Simulation summary

According to GGA-PBEsol, tetragonal Ba2SbO4 (I4/mmm, tetragonal) has a formation energy per atom of -2.26 eV per atom. At the HSE06 with spin-orbit coupling level, tetragonal Ca6BiS2ClF10 (I4mm, tetragonal) shows a direct–fundamental bandgap difference ΔE_g in HSE06 with SOC of 0.01 eV. According to r²SCAN, orthorhombic Ca6FeN5 (Pbcm, orthorhombic) has a volume per atom of 17.0 A^3/atom. At the Boltzmann equation in the hybrid HSE06 level, tetragonal Fe3Ru3Al4Si6 (P-4n2, tetragonal) (temperature: 300) shows a HSE06 lattice thermal conductivity κ_lat at 300 K, averaged over x, y and z of 8.37 W m⁻¹ K⁻¹, a lowest directional lattice thermal conductivity at 300 K from the Boltzmann transport equation with HSE06 of 7.64 W m⁻¹ K⁻¹, a κ_ph anisotropy ratio (max/min, 300 K, HSE06-BTE) of 1.14, a mean phonon Γ/ω (HSE06, 300 K) of 0.9 % and a coherence fraction κ_C/κ_L at 300 K (HSE06, BTE) of 6.53 %.